PBEsol on HSE06 geometries run on hafnium dioxide in Pca21, Sc(Hf), charge 0, spin 1/2, about C1 symmetry, nucleus: O with 1 Sc at 2.16 Å and 2 Hf at 2.24 to 2.25 Å, with the most spin (remark: a lower, rearranged state exists; the electron may be partly the host's own) finished: isotropic ¹⁷O hyperfine coupling a = -21.9 MHz, axial ¹⁷O hyperfine coupling b (A∥ = a + 2b) = -79.8 MHz, quadrupole coupling eQVzz/h of ¹⁷O = -8.08 MHz, net spin on the atom (in its Voronoi cell) = 0.540 electrons